- RhPt2Zn4 [I4/mmm, tetragonal]: vdW-DF-cx density of states within about 0.4 eV of the Fermi level 0.276 states/eV per atom